RaAsS3 (C2/m) by r2SCAN+rVV10 => ρ 4.72 g/cc, energy relative to the most stable decomposition products 11 meV atom⁻¹, E_coh 3.93 eV/atom
Rh2LiP2 (I4/mmm) by DFT (r2SCAN) => fraction of incident solar radiation absorbed by a flat surface 48 %, localised surface plasmon Q factor (−ε1/ε2) for 633 nm light 0.00, reflectivity R(λ = 633 nm) 45 %